* Ca4SiN4 [P21/c]: r2SCAN elastic stiffness C46 19.3 GPa